| formula | space group | theory | remark | ΔH_mix relative to KNaGeAs2 (Ima2) and KNaSiAs2 (Ima2) [meV per atom] |
|---|---|---|---|---|
| ordered KNaSi0.5Ge0.5As2 | No. 5 | PBEsol | doubtful: it includes the strain energy of another functional's geometry | 0.829 |